We ran r2SCANh on Zn$_8$SbO$_{14}$B$_2$H$_3$ [P1, No. 1] (spin polarization neglected) and found that its formation energy from the elements is -1.7 eV per atom. We ran DFT (r2SCAN) on Ni$_{27}$TiSi$_{26}$ [Pm$\bar{3}$m, No. 221] and found that its magnetic moment per atom is 0.0 Bohr magnetons per atom. We ran DFT (r2SCAN) on a (10$\bar{1}$0) slab of Ti$_3$C$_2$As [P6$_3$/mmc, No. 194] and found that its surface energy per unit area is 1.8 J m⁻². When SrSi$_2$O$_5$ [Cmce, No. 64] is calculated with DFT (r2SCAN), the formation energy from the elements is -3.1 eV per atom. We ran r2SCANh on trirutile WNbLiO$_6$ and found that its calculated bandgap energy is 3.7 eV. We ran hybrid DFT (HSE06) on Bi$_3$SeBr$_7$ [P3m1, No. 156] and found that its calculated direct band gap is 3.08 eV. When a (10$\bar{1}$1) slab of GaCo$_8$Hf$_3$ [R$\bar{3}$m, No. 166] is calculated with DFT (r2SCAN), the surface energy per unit area is 2.4 J m⁻². When a (01$\bar{1}$2) slab of CrFe$_3$Zn$_2$O$_8$ [R$\bar{3}$m, No. 166] is calculated with r2SCAN+U (remark: may be polar), the surface energy per unit area is 1.6 J m⁻². We ran r2SCAN+rVV10 on In$_3$Au$_3$Sr [Pmmn, No. 59] and found that its bulk modulus B$_0$ is 78 GPa. When ZnAg$_2$SiS$_4$ [I$\bar{4}$, No. 82] is calculated with DFT (r2SCAN), the calculated bandgap energy is 2.1 eV. Experiment gives ZnAg2SiS4 (monoclinic, Pc) a band gap of 3.28 eV (direct). We ran r2SCAN+rVV10 on In$_2$BeTe$_4$ [I$\bar{4}$, No. 82] and found that its bulk modulus B$_0$ is 34 GPa. We ran r2SCAN+rVV10 on K2Gd2Sb2Se9 [C2/m] and found that its formation energy from the elements is -1.2 eV per atom. When Fe$_3$VSi$_2$ [P$\bar{3}$m1, No. 164] is calculated with DFT (r2SCAN), the minimum swap energy ΔE$_{swap}$ over pairs of unlike atoms is -0.14 eV. When cubic PdSe$_2$ is calculated with DFT (r2SCAN), the shear modulus of elasticity is 13 GPa and the Young's modulus is 39 GPa. We ran hybrid DFT (HSE06) on LiGeTaO$_5$ [C2/c, No. 15] and found that its calculated bandgap energy is 5.5 eV. When a (103) slab of Sn$_2$BeMgAs$_4$ [I$\bar{4}$, No. 82] is calculated with r2SCAN+rVV10 (remark: may be polar), the surface energy per unit area is 0.9 J m⁻². When USb$_2$O$_6$ [C2/m, No. 12] is calculated with r2SCAN+U+rVV10, the bulk modulus B$_0$ is 49 GPa. When BaZn$_2$As$_2$O$_8$ [P2$_1$/c, No. 14] (ion: Mn2+) is calculated with r2SCAN+U, scaled to measurement, the photoluminescence (PL) emission energy of divalent manganese from r2SCAN with a Hubbard U correction is 1.787 eV. When Hf$_2$Y$_2$N$_3$ [C2/m, No. 12] is calculated with r2SCAN+rVV10, the formation energy from the elements is -1.7 eV per atom. When Au$_3$Pd$_8$ [C2/m, No. 12] is calculated with DFT (r2SCAN), the V/N is 16 Å³ per atom. We ran r2SCAN+rVV10 on Cu4HfTe4 [P-43m] and found that its V/N is 24 Å³ per atom. When NaPt2Zn4 [P42/mnm] is calculated with DFT (r2SCAN), the V/N is 17 Å³ per atom. We ran hybrid DFT (HSE06) on ZrGeO$_3$ [R$\bar{3}$, No. 148] and found that its calculated bandgap energy is 2.9 eV. We ran DFT (r2SCAN) on AlFe$_5$Si$_4$ [P2$_1$2$_1$2$_1$, No. 19] and found that its V/N is 11 Å³ per atom. When a neutral vacant O site in SrGeTeO$_6$ [P312, No. 149] is calculated with DFT (r2SCAN), the total magnetic moment change ΔM upon vacancy formation is 0.00 μ_B. We ran DFT (r2SCAN) on Si$_7$C [P$\bar{4}$3m, No. 215] and found that its formation energy from the elements is 0.2 eV per atom. When WBa$_2$O$_3$F$_4$ [Cc, No. 9] is calculated with r2SCAN+rVV10, the crystallographic density D$_x$ is 6.27 g/cm³, the decomposition energy ΔE$_d$ (compound minus competing phases) is -34 meV per atom and the atomisation energy per atom is 5.99 eV per atom. When CuNi3O6 [P-1] is calculated with DFT (r2SCAN), the crystallographic density D$_x$ is 5.46 g/cm³, the decomposition energy ΔE$_d$ (compound minus competing phases) is 27 meV per atom, the atomisation energy per atom is 4.44 eV per atom and the density of states at the Fermi level is 0.16 per eV per atom. We ran RPBE on Ti3Nb2MoB4 [Amm2] (remark: −1.00 eV and −1.09 eV on other faces) and found that its ΔE_H (RPBE) is -1.25 eV. We ran DFT (r2SCAN) on Hf$_4$N$_3$ [C2/m, No. 12] and found that its V/N is 13 Å³ per atom. We ran r2SCAN+rVV10 on a (211) slab of In$_2$SiTe [I$\bar{4}$2d, No. 122] and found that its surface energy per unit area is 0.7 J m⁻². When MoBi$_6$O$_{12}$ [R$\bar{3}$, No. 148] is calculated with hybrid DFT (HSE06), the calculated direct band gap is 3.15 eV, the calculated band gap with SOC is 2.60 eV, the crystallographic density D$_x$ is 8.65 g/cm³ and the decomposition energy ΔE$_d$ (compound minus competing phases) is 45 meV per atom.